interstitial O near the interface of monoclinic HfO2(001) on amorphous SiO2, 2.1 Å into the monoclinic HfO2 from interface 1, bonded to 1 O at charge +2, bonded to 1 Hf + 2 Si at charge -2 by r2SCAN (remark: one site in one model; a metastable level in HSE06; includes a wider rearrangement of the stack; the defect moves or rebonds away from this site; not converged with the cell's size; the same calculation in HSE06 missed its lab check) -> trap energy above the monoclinic HfO$_2$ valence band, 0/-1 transition 1.73 eV, trap energy above the monoclinic HfO$_2$ valence band, -1/-2 transition 1.28 eV